Computed values

* AlB₃As₄ (space group Imm2, orthorhombic): LDA (remark: doubtful: it includes the strain energy of another functional's geometry) enthalpy of formation 0.55 eV atom⁻¹
* β-Sn₃N₄: PBE+D3(BJ) enthalpy of formation 0.20 eV atom⁻¹
* TiCoNi2Ge4 (space group Pm): revPBE (remark: doubtful: it includes the strain energy of another functional's geometry) enthalpy of formation -0.17 eV atom⁻¹
* Mo₃NbSe₈ (space group Pmm2, orthorhombic): r2SCAN (remark: doubtful: it includes the strain energy of another functional's geometry) enthalpy of formation -0.79 eV atom⁻¹
* MoZrGeSi₃ (space group Amm2, orthorhombic): PBEsol enthalpy of formation -0.42 eV atom⁻¹
* 1T-HfSe₂: r²SCAN+rVV10 enthalpy of formation -1.56 eV atom⁻¹
* Ge₂SbS₂I₃ (space group Cmcm, orthorhombic): rev-vdW-DF2 enthalpy of formation -0.46 eV atom⁻¹
* Li4TiCO6 (space group C2): r2SCAN enthalpy of formation -2.34 eV atom⁻¹
* ThCr2Si2-type Co₂BaAs₂: PBE enthalpy of formation -0.60 eV atom⁻¹
* NbWS4, sheet: PBE enthalpy of formation -0.97 eV atom⁻¹
* Ru2CoNiAl4 (space group R-3m): PBEsol enthalpy of formation -0.66 eV atom⁻¹
* CsCl-type MnHg: MACE-MPA-0 (machine-learned potential) enthalpy of formation 0.29 eV atom⁻¹; vs experimental value: formation enthalpy -1 kcal/mol, or -0.0217 eV/atom
* TiO₂(B) (space group C2/m, monoclinic): PBE enthalpy of formation -3.08 eV atom⁻¹; vs experimental value: TiO2 (rutile, P42/mnm): formation enthalpy -944 kJ/mol (298 K)
* high quartz (SiO₂): TPSS (remark: doubtful: it includes the strain energy of another functional's geometry) enthalpy of formation -2.88 eV atom⁻¹; vs experimental value: SiO2 (phase not stated): formation enthalpy -911 kJ/mol
* MoHfCN (space group R3m, rhombohedral): r2SCAN enthalpy of formation -0.92 eV atom⁻¹
* Li₈S₃O (space group Pm3̄m, cubic): MACE-MPA-0 (machine-learned potential) enthalpy of formation -1.40 eV atom⁻¹
* HgPbCs₂Br₆ (space group P4/mmm, tetragonal): PBE enthalpy of formation -1.23 eV atom⁻¹
* GaAlP2N4 (space group Pmm2): PET-OMAD-S (machine-learned potential) (remark: doubtful: it includes the strain energy of another functional's geometry) enthalpy of formation -0.04 eV atom⁻¹
* Zn₁₁EuTb₂ (space group Immm, orthorhombic): PBE+U enthalpy of formation -0.31 eV atom⁻¹
* AlSc₂YN₄ (space group Cccm, orthorhombic): PET-OMAD-S+D3(BJ) (machine-learned potential) enthalpy of formation -1.79 eV atom⁻¹
* LiCuO2 (space group C2/m): PBEsol enthalpy of formation -1.16 eV atom⁻¹
* defect chalcopyrite Ga₂HgS₄: AM05 (remark: doubtful: it includes the strain energy of another functional's geometry) enthalpy of formation -0.52 eV atom⁻¹
* Y2F3Cl3 (space group P-6m2): PBEsol (remark: doubtful) enthalpy of formation -2.85 eV atom⁻¹
* Hg3SeTe2 (space group C2221): LDA (remark: doubtful: it includes the strain energy of another functional's geometry) enthalpy of formation -0.16 eV atom⁻¹